Calculations on Ga$_2$InAg$_3$Se$_6$ (space group I$\bar{4}$) with r²SCAN+rVV10 yield an effective mass of electrons of 0.10 m₀.

With DFT-r2SCAN, we obtain for Y$_3$Na$_4$AsS$_8$ (space group R$\bar{3}$m) an effective mass of electrons of 0.43 m₀.

With DFT-r2SCAN, we obtain for NaCaBiF6 (space group #143) an effective mass of electrons of 0.94 m₀.

Calculations on Mn$_2$Sr$_3$O$_8$ (space group R$\bar{3}$m) with r²SCAN+U yield an effective mass of electrons of 3.70 m₀.

Calculations on C$_8$H$_6$MoO$_3$ (space group P2$_1$/c) with r²SCAN+rVV10 yield an effective mass of electrons of 18.00 m₀.

With r²SCAN+rVV10, we obtain for Ba3CeSe7 (space group Imm2) an effective mass of electrons of 32.00 m₀.

Calculations on C$_7$H$_6$N$_2$S$_3$ (space group P2$_1$/c) with r²SCAN+rVV10 yield an effective mass of electrons of 6.10 m₀.

With r²SCAN+rVV10, we obtain for CuBiRbBr$_6$ (space group P1) an effective mass of electrons of 22.00 m₀.

With r²SCAN+rVV10, we obtain for AgB$_2$PO$_6$ (space group C2/c) an effective mass of electrons of 0.94 m₀.

With r²SCAN+U, we obtain for CoLa$_2$F$_8$ (space group C2/m) an effective mass of electrons of 27.00 m₀.

Calculations on K4HgBi2 (space group R-3m) with r²SCAN+rVV10 yield an effective mass of electrons of 0.22 m₀.

With r²SCAN+rVV10, we obtain for SnSrK$_2$Cl$_6$ (space group R3) an effective mass of electrons of 2.30 m₀.

Calculations on K2V2O5 (space group C2/m) with r²SCAN+U yield an effective mass of electrons of 3.00 m₀.

With r²SCAN+rVV10, we obtain for MgBiNaBr$_6$ (space group P$\bar{3}$1c) an effective mass of electrons of 1.10 m₀.

With DFT-r2SCAN, we obtain for ordered Cs$_{0.5}$K$_{0.5}$NO$_3$ (space group C2/c) an effective mass of electrons of 2.60 m₀.

With r²SCAN+rVV10, we obtain for C14H15BrN2O (space group P21) an effective mass of electrons of 6.30 m₀.

With r²SCAN+rVV10, we obtain for SrLiCsBr$_4$ (space group P2$_1$/m) an effective mass of electrons of 0.38 m₀.

With r²SCAN+U, we obtain for FeMn$_{23}$O$_{32}$ (space group P$\bar{1}$) an effective mass of electrons of 1.60 m₀.

With r²SCAN+U, we obtain for FrMnF$_4$·2H$_2$O (space group C2/c) an effective mass of electrons of 35.00 m₀.

Calculations on Ca$_4$AsSe$_2$Cl (space group I4/mmm) with r²SCAN+rVV10 yield an effective mass of electrons of 0.41 m₀.

Calculations on ordered Sr$_{0.375}$Ca$_{0.625}$Te (space group R$\bar{3}$m) with r²SCAN+rVV10 yield an effective mass of electrons of 0.39 m₀.

Calculations on C$_{12}$H$_{11}$ClN$_2$O$_8$ (space group C2/c) with r²SCAN+rVV10 yield an effective mass of electrons of 3.30 m₀.

Calculations on AuK$_5$Sb$_2$ (space group R$\bar{3}$m) with r²SCAN+rVV10 yield an effective mass of electrons of 0.80 m₀.

With r²SCAN+rVV10, we obtain for NbK$_2$I$_2$Br$_4$ (space group C2/m) an effective mass of electrons of 2.20 m₀.

With DFT-r2SCAN, we obtain for Nb$_2$CaS$_4$ (space group Pbcm) an effective mass of electrons of 0.75 m₀.

Calculations on LiNiMnO4 (space group Imma) with r²SCAN+U yield an effective mass of electrons of 2.30 m₀.

With r²SCAN+rVV10, we obtain for VRb$_3$TeSe$_3$ (space group R3m) an effective mass of electrons of 1.60 m₀.

Calculations on NaInSiF6 (space group P312) with DFT-r2SCAN yield an effective mass of electrons of 0.98 m₀.

With DFT-r2SCAN, we obtain for K$_2$RbGeF$_8$ (space group P2/m) an effective mass of electrons of 34.00 m₀.

Calculations on Rb2Ag2PaTe4 (space group C2/m) with r²SCAN+rVV10 yield an effective mass of electrons of 6.20 m₀.

With DFT-r2SCAN, we obtain for SnBa$_2$O$_2$Se$_2$ (space group I4/mmm) an effective mass of electrons of 0.22 m₀.

Calculations on Cr$_4$Ba$_3$Na$_2$F$_{20}$ (space group P2$_1$/c) with r²SCAN+U yield an effective mass of electrons of 24.00 m₀.